Calculated properties

Q: What does HSE06 hybrid DFT give for the calcium cadmium sulfide CaCd₂S₃ (#44)?
A: The calculated band gap is 2.95 eV.

Task: estimate the HSE06 hybrid DFT result for the cesium tin sulfide CsSnS₃ (#2).
Answer: calculated band gap 2.59 eV
As measured, it has a band gap of 2.44 eV (triclinic).

Q: What does DD-r²SCANH with spin-orbit coupling give for double perovskite Sr₂CaUO₆?
A: The calculated band gap is 4.95 eV.

Task: estimate the HSE06 hybrid DFT result for the barium cerium platinum oxide Ba₂CePtO₆ (#225).
Answer: calculated band gap 3.16 eV

Q: What does HSE06+D3 give for rock-salt MgSe (#225)?
A: The calculated band gap is 2.75 eV.
Measurements on MgSe (zincblende, F-43m) find a band gap of 4.0 eV.

Task: estimate the r²SCANh result for Li7Ti12NbO30 (R3).
Answer: calculated band gap 4.08 eV

Task: estimate the HSE06 hybrid DFT result for the silver selenide Ag₂Se (#62).
Answer: calculated band gap 0.18 eV
In experiments on Ag2Se (orthorhombic, P212121), the band gap is 0.15 eV.

Task: estimate the r2SCAN meta-GGA result for the thorium tantalum carbide ThTaC₂ (#62).
Answer: calculated band gap 0.00 eV

Q: What does r2SCAN meta-GGA give for intermetallic Dy₁₁Ni₄In₉ (#65) (remark: 4f levels left out)?
A: The calculated band gap is 0.00 eV.

Task: estimate the HSE06 hybrid DFT result for As4 Hg1 Mg1 Si2 (#82).
Answer: calculated band gap 1.49 eV

Q: What does r²SCAN+rVV10 give for LaTlSn2 (P4/mmm)?
A: The calculated band gap is 0.00 eV.

Q: What does rev-vdW-DF2 give for B2 Ca1 O6 Zr1 (#148)?
A: The calculated band gap is 4.47 eV.